Simulation summary

According to r²SCAN, the (110) surface of ZnSiP2 [Pca21] has a surface formation energy of 1.05 J/m^2.